DFT results

InCdRb3Cl6 in R-3c
functional: G0W0 with the Bethe-Salpeter equation (from r²SCAN)
calculated G0W0+BSE optical gap: 4.64 eV
lowest G₀W₀-BSE excitation energy at Q = 0: 4.71 eV
calculated exciton binding energy included in the optical gap: 1.13 eV

RbPH2 in P21/m
functional: G0W0 with the Bethe-Salpeter equation (from r²SCAN)
calculated G0W0+BSE optical gap: 3.29 eV
lowest G₀W₀-BSE excitation energy at Q = 0: 3.29 eV
calculated exciton binding energy included in the optical gap: 1.02 eV